Simulation summary

Within r²SCAN, Sc₂GeSe [P3m1, no. 156] is found to have a density of 4.740 g/cm³, a mean distance to the nearest neighbour of 2.729 Å, a lattice constant a of 3.835 Å, a lattice constant c of 13.29 Å and a mean distance from the Se site to its 6 nearest neighbours of 2.787 Å.
Within PBEsol, hafnium titanium tungsten carbide (Hf₂TiW₃C₂) [P3m1, no. 156] is found to have a density of 13.92 g/cm³, a mean distance to the nearest neighbour of 2.341 Å, a lattice constant a of 3.026 Å, a lattice constant c of 14.75 Å and a mean distance from the W site to its 3 nearest neighbours of 2.117 Å.
Within PBEsol, Ag2CuPS4 [I-42m] is found to have a density of 4.691 g/cm³, a mean distance to the nearest neighbour of 2.216 Å, a lattice constant a of 5.194 Å, a lattice constant c of 11.51 Å and a mean distance from the Ag site to its 4 nearest neighbours of 2.488 Å.
Within r²SCAN, Ta₂Nb₂SiC₂ [R3m, no. 160] (14% unlike-species pairs, R3m ordering) is found to have a density of 10.15 g/cm³, a mean distance to the nearest neighbour of 2.260 Å, a lattice constant a of 3.121 Å and a lattice constant c of 69.75 Å.
intermetallic RuCuCo [P3m1, no. 156] was studied in PBEsol, where its density equals 10.32 g/cm³, its mean distance to the nearest neighbour equals 2.515 Å, its lattice constant a equals 2.597 Å, its lattice constant c equals 12.32 Å and its mean distance from the Cu site to its 12 nearest neighbours equals 2.570 Å.
Pb₄SiGe₃ [Pmm2, no. 25] was studied in r²SCAN, where its density equals 7.379 g/cm³, its mean distance to the nearest neighbour equals 2.694 Å, its lattice constant a equals 3.816 Å, its lattice constant b equals 3.969 Å, its lattice constant c equals 15.97 Å and its mean distance from the Pb site to its 4 nearest neighbours equals 3.139 Å.
intermetallic Pt₃AuBi₈ [R3̄, no. 148] was studied in r²SCAN, where its density equals 12.81 g/cm³, its mean distance to the nearest neighbour equals 2.799 Å, its lattice constant a equals 9.673 Å, its lattice constant c equals 11.78 Å and its mean distance from the Bi site to its 4 nearest neighbours equals 2.879 Å.
Na₃ClBr₂ [P3̄m1, no. 164] was studied in HSE06, where its density equals 2.877 g/cm³, its mean distance to the nearest neighbour equals 2.925 Å, its lattice constant a equals 4.157 Å, its lattice constant c equals 10.19 Å and its mean distance from the Na site to its 6 nearest neighbours equals 2.941 Å.
intermetallic Co₃Bi [I4/mmm, no. 139] was studied in r²SCAN, where its density equals 11.24 g/cm³, its mean distance to the nearest neighbour equals 2.708 Å, its lattice constant a equals 3.889 Å, its lattice constant c equals 7.539 Å and its mean distance from the Co site to its 12 nearest neighbours equals 2.722 Å.
Within r2SCAN+D3(BJ), OF2 [P42/mnm] (remark: doubtful) is found to have a density of 2.307 g/cm³ and a lattice constant a of 5.602 Å.
Hf3VO8 [P-4m2] was studied in r²SCAN, where its density equals 9.381 g/cm³, its mean distance to the nearest neighbour equals 2.013 Å, its lattice constant a equals 3.509 Å, its lattice constant c equals 10.27 Å and its mean distance from the V site to its 8 nearest neighbours equals 2.145 Å.
intermetallic LaAu₄Pb₃ [P4/mmm, no. 123] was studied in r²SCAN, where its density equals 12.49 g/cm³, its mean distance to the nearest neighbour equals 2.922 Å, its lattice constant a equals 5.629 Å, its lattice constant c equals 6.498 Å and its mean distance from the Pb site to its first shell of neighbours equals 3.055 Å.